{"formula": "In₄PtAgCa₂", "sg": "#38", "xc": "DFT-r2SCAN", "avg. distance from Ag to its 9 NNs [Å]": 2.954}